Simulation summary

one Pt atom on free-standing monolayer 1H-MoS2 with three empty S columns about one ring was studied in rev-vdW-DF2 on r2SCAN+rVV10 geometries (remark: the same calculation in r2SCAN+rVV10 missed its lab check), where its maximum binding energy over all sites, relative to the free atom (positive = bound) equals 6.38 eV, its saddle-point energy for passing through, measured from the free-atom limit equals -5.68 eV, its energy at the most stable site relative to an adatom on the pristine sheet equals -3.30 eV and its energy change from an adatom on the pristine sheet to the transition state for crossing the sheet equals -2.59 eV.
A Ta interstitial defect in HfO<sub>2</sub> [P4<sub>2</sub>/nmc, No. 137] was studied in G₀W₀@r2SCAN + r2SCAN relaxation energies (remark: a lower state may be missing; spin-orbit coupling matters here, and is left out; less sure for a partly filled d or f shell; the host's gap may be too narrow; not converged with the cell's size; not checked against measurements), where its charge-state transition level (3+/+) referenced to the VBM equals 4.17 eV.
A Ti substitutional on Sc in Al<sub>3</sub>Sc [Pm-3m, No. 221] was studied in PBEsol + defect scattering theory (remark: not checked against measurements), where its Δρ<sub>0</sub>/c in the dilute limit equals 2.26 μΩ cm per at.%.
the reaction Mo(CH2CHCH2)Cp(CO)2* → Mo(CH2CHCH2)Cp(CO)* + CO* on Mo(110) was studied in harmonic transition-state theory on rev-vdW-DF2 (remark: this method missed its lab check on barriers; it probably has a faster way to split), where its log10(k<sub>f</sub>/s⁻¹) at 200 °C equals 8.9, its log10(k<sub>f</sub>/s⁻¹) at 300 °C equals 9.7, its log10(k<sub>f</sub>/s⁻¹) at 400 °C equals 10.2, its log10(k<sub>rev</sub>/s⁻¹) at 300 °C, per site at unit coverages equals 8.2 and its base-10 logarithm of the reactive sticking coefficient at 300 °C equals 0.0.
Within ωB97M-V/SMD//B3LYP-D4, the aqueous Sn(OH)<sub>3</sub>-OSn(OH)<sub>3</sub> + OH⁻ reaction (Sn–O cleavage, SnO<sub>2</sub> cluster model) (1 further explicit water, etchant at 1 mol/L, hydrolysis) (remark: this method missed its lab check; the metal has fewer neighbors than in many solids, so may react far more easily than its film; the metal may hold too few waters; with so few waters the separated reactants lie too high, so the etchant seems too reactive; ωB97M-V's barriers on metals are below measured ones; forms with a further bridge, which can be much lower, were left out) is found to have a gas-phase electronic contribution to the activation free energy at 25 °C of 31.0 kJ mol⁻¹, a ΔΔG‡_solv (continuum model, 25 °C) of 15.1 kJ mol⁻¹, a zero-point energy contribution to the Gibbs free energy of activation at 25 °C of -0.8 kJ mol⁻¹, a thermal enthalpy term in the activation free energy at 25 °C of -2.6 kJ mol⁻¹ and an entropic barrier −TΔS‡ at 25 °C of 4.3 kJ mol⁻¹.
gaseous MoO2Cl⁺ (singlet, cation of: chlorodioxomolybdenum) was studied in ωB97X-D3(BJ), where its Hirshfeld charge of the molybdenum atom equals 1.30 e, its Hirshfeld charge per O atom equals -0.17 e and its Hirshfeld charge of the chlorine atom equals 0.03 e.
Within r2SCAN on r2SCAN+rVV10 geometries, an S atom (bonded to H and C, and to Ge of the surface) of intact adsorbed EtSH on pristine p(2×2)-reconstructed Ge(100) with buckled dimers (coverage 0.78 per nm²) is found to have a ground-state Bader charge of S of -0.04 e.
Within r²SCAN, a Zn atom (bonded to 4 O; 3.26 Å from the defect) at interstitial H (charge -1; as a hydroxyl; nearest metals Zn at 2.4 Å, In at 2.7 Å, In at 2.8 Å, Ga at 2.9 Å and In at 3.1 Å) in amorphous In-Ga-Zn oxide (In:Ga:Zn = 2:2:1) (remark: such values missed their lab check; a learned potential made the glass; metals trap two of the electrons, and in HSE06 such forms are almost never as stable as charge +1; the sign means little, as η is near 1) is found to have a ⁶⁷Zn NMR quadrupolar coupling parameter C_Q of 15.8 MHz and a quadrupole asymmetry parameter η of 0.95.
Within HSE06 on r2SCAN geometries, a Ga atom (bonded to 4 O at 1.80 to 1.86 Å) in amorphous gallium zinc oxide with an atomic Ga:Zn ratio of 1:5 (defect-free, quenched sample 1) (remark: such values missed their lab check; a learned potential made the glass) is found to have a ⁷¹Ga C_Q of 18.6 MHz.
AlMe3 adsorbed on fluorinated rutile TiO2(110), with 5.2 terminal F and 5.2 bridging F per nm² (coverage 0.87 per nm², intact) was studied in r2SCAN+rVV10 (remark: the gap nearly closes, so it's sensitive to the cell and method; the surface is metastable, as it has a lower form; at best metastable, as a reacted form is lower in r2SCAN+rVV10), where its minimum nonbonded Al(ads)···F(surf) distance equals 2.81 Å and its largest change in Al-C bond length on adsorption equals 0.012 Å.
Within r²SCAN, the complex formed by a H interstitial defect and interstitial O in InGaZnO<sub>4</sub> [P2/m, No. 10] (Ga and Zn ordered in rows, charge +1, C1 symmetry, atom: the defect's O, with 1 O, 1 Ga and 1 In as neighbours) is found to have an on-site IFC along the stiffest principal axis (rest of the lattice fixed) of 30.1 eV/Å², an on-site force constant along the intermediate principal axis (all other atoms fixed) of 20.9 eV/Å² and a lowest eigenvalue of the single-atom Hessian (all other atoms frozen) of 2.46 eV/Å².
The complex formed by a F substitutional on O and an O-site vacancy in HfSiO<sub>4</sub> [I4<sub>1</sub>/amd, No. 141] (charge +1) was studied in r²SCAN, where its Bader effective charge of an individual Si atom at a distance of 0.9 Å from the defect center equals 1.84 e, its Bader effective charge of an individual O atom at a distance of 2.1 Å from the defect center equals -1.50 e, its Bader effective charge of an individual O atom at a distance of 2.2 Å from the defect center equals -1.48 e, its Bader effective charge of an individual O atom at a distance of 2.7 Å from the defect center equals -1.49 e, its Bader effective charge of an individual O atom at a distance of 2.8 Å from the defect center equals -1.48 e and its Bader effective charge of an individual O atom at a distance of 2.9 Å from the defect center equals -1.49 e.
Within PBEsol on rescaled r2SCAN geometries, a free-standing 1.8 nm thick (112) film of TaAs [I41md] (16 atomic layers, unlike faces with the top one Ta-terminated, 300 K, current along [1-10]) (remark: not checked against measurements; functionals differ widely on its moments) is found to have a G<sub>ball</sub>/W of 3.43 G₀/nm, a Sharvin conductance per unit cross section G<sub>Sh</sub>/A of 0.148 ×10¹⁵ S/m², a conductance per unit cross section relative to bulk in the ballistic limit of 3.39 and a fraction of bulk conductivity at the same constant scattering time of 0.939.
An O atom (bonded to 1 In, 1 Ga and 1 Zn; 2.91 Å from the defect) at an O vacancy holding two H (charge +2; as one H on metal and a hydroxyl; the missing O was bonded to 1 In and 3 Zn; nearest metals Zn at 1.9 Å, Zn at 2.0 Å, Zn at 2.4 Å, In at 2.6 Å and Ga at 3.1 Å) in amorphous multicomponent oxide with In, Ga and Zn cations in a mole ratio of 1:1:4 was studied in r²SCAN (remark: not checked against measurements; a learned potential made the glass; without the cell's charged background, about 0.2 eV higher per unit of positive charge; with the core hole its sign may differ), where its ΔE<sub>B</sub>(O 1s, initial state) with respect to the pristine-film O average equals 0.81 eV and its initial-state O 1s core-level binding energy shift relative to the same atom in the defect-free structure equals 0.43 eV.
Within LAK on r2SCAN geometries, an In atom (bonded to 5 O at 2.06 to 2.35 Å) in amorphous multicomponent oxide with In, Ga and Zn cations in a mole ratio of 3:1:1 (defect-free, quenched sample 4) (remark: such values missed their lab check, which had only other elements; a learned potential made the glass) is found to have a ¹¹⁵In quadrupole coupling C_Q (eQV_zz/h) of -283 MHz.
the aqueous cleavage of the Si-O bond of Si(CH3)2(OH)-OSi(OH)3 (a cluster model of a low-k organosilicate) by water (3 further explicit waters, in pure water, associative path) was studied in B3LYP-D4/C-PCM (remark: this method missed its lab check), where its Gibbs free energy at 25 °C of the upper point relative to the lower point (points taken from the ωB97M-V barrier) equals 135.0 kJ mol⁻¹.